First-principles data

amorphous InGaZnO4 of low density (5.24 g/cm³), Zn atom (bonded to 4 O; 3.88 Å from the defect) at interstitial H (charge -1; as a hydroxyl; nearest metals Zn at 2.4 Å, In at 2.6 Å, In at 3.0 Å, Ga at 3.2 Å and Ga at 3.2 Å); LAK on r2SCAN geometries (remark: such values missed their lab check; a learned potential made the glass; metals trap two of the electrons, and in HSE06 such forms are almost never as stable as charge +1; includes a lasting rearrangement of the glass); ⁶⁷Zn quadrupole coupling C_Q (eQV_zz/h): -11.0 MHz